Simulation summary

Calculations on a (100)-oriented surface of Ni₄Si₇Ti₄ in I4/mmm, tetragonal (spin polarization neglected) with r²SCAN yield a specific surface energy of 2.0 J/m².

Calculations on NaRh(SO4)2 in C2/m with r²SCAN+rVV10 yield an incompressibility of 55 GPa.

Calculations on a (010)-oriented surface of N₃Ti₂Zr in Immm, orthorhombic with r²SCAN yield an electron work function of 2.5 eV.

With r²SCAN, we obtain for Rh₃Ti in Pm3̄m, cubic a shear modulus μ of 140 GPa and an E of 354 GPa.

With r²SCAN+rVV10, we obtain for hexagonal vanadium disilicide (remark: the magnetic order is undecided) a max. atomic moment of 0.17 μ_B, a spontaneous magnetization of 0.06 T, a Fermi-level spin polarization magnitude of 16 % and an energy advantage of parallel spin alignment over the best alternative arrangement of 1 meV per magnetic atom.

Calculations on the (110) surface of Au2BrCl3 in P-1 with r²SCAN+rVV10 yield a specific surface energy of 0.2 J/m².

With r²SCAN, we obtain for InMn₂Ti₃ in P3m1, trigonal a magnetic moment of 0.2 μ_B/atom.

Calculations on a (101̄3)-oriented surface of BiCaCu in P6₃/mmc, hexagonal with r²SCAN yield a specific surface energy of 0.7 J/m².

With r²SCAN, we obtain for LiPrS₂ in R3̄m, rhombohedral a r2SCAN-calculated ε_inf of 5.53.

With r²SCAN, we obtain for BiZr₈ in I4/mmm, tetragonal a cell volume per atom of 23 Å³/atom.

Calculations on the (010) surface of Cu2HgSnTe3Se in Cm with r²SCAN yield a specific surface energy of 0.3 J/m².

With r²SCAN, we obtain for Li₂S₃Si in Cmc2₁, orthorhombic a ρ of 1.95 g/cm³, an E_compound − E_competing phases of -10 meV/atom and an E_coh of 3.98 eV per atom. Measurements on it find a density of 1.97 g/cm³ (equilibrium orthorhombic, calculated from lattice parameters).

With r²SCAN, we obtain for CoNiGa2 in P4/mmm a max. atomic moment of 0.90 μ_B, a spontaneous magnetization of 0.21 T, a Fermi-level spin polarization magnitude of 7 % and an energy advantage of parallel spin alignment over the best alternative arrangement of 23 meV per magnetic atom.

With r²SCAN+rVV10, we obtain for Ag₂MgS₄Si in I4̄2m, tetragonal an incompressibility of 67 GPa.

Calculations on Fe₃Ni₃Pt₂ in Pmmm, orthorhombic with r²SCAN yield a shear modulus μ of 94 GPa and an E of 245 GPa.

With PBEsol, we obtain for a (101̄1)-oriented surface of N₂PbSc₃ in P6₃/mmc, hexagonal a specific surface energy of 1.5 J/m².

Calculations on chalcopyrite CdSnP2 in I-42d with a photovoltaic cell's simulation (drift-diffusion, with HSE06's gap and AMSET on r²SCAN's bands) yield a solar-to-electric conversion efficiency of 16.2 %, a fill factor under solar illumination of 74 %, a Jsc/Pin under sunlight of 384 mA/W and an open-circuit voltage (VOC) in sunlight of 0.57 V.

Calculations on a (011̄2)-oriented surface of Cl₃GeLi in R3c, rhombohedral with r²SCAN+rVV10 yield a specific surface energy of 0.2 J/m².

Calculations on AsFSrZn in P4/nmm, tetragonal with r²SCAN+rVV10 yield an incompressibility of 63 GPa.

With r²SCAN, we obtain for IrB (iridium monoboride) in P6̄m2, hexagonal a formation enthalpy of -0.2 eV per atom.

With diffusion Monte Carlo on cohesion (with LDA's fixed nodes, against r²SCAN+rVV10), we obtain for Ba₆S₈Zr in Fm3̄m, cubic a DMC correction to the cohesive energy of -0.30 eV per atom.

Calculations on Ge₂Ni₂Y in I4/mmm, tetragonal with r²SCAN yield a magnetic moment of 0.0 μ_B/atom.

Calculations on half-Heusler YNiBi in F-43m with r²SCAN yield an incompressibility of 88 GPa.

Calculations on NH₄HCO₂ in Pc, monoclinic with derived from diffusion Monte Carlo on cohesion (with LDA's fixed nodes) and from the RPA on formation and cohesion (on r²SCAN's orbitals) yield a RPA underestimation of the cohesive energy of 0.21 eV per atom.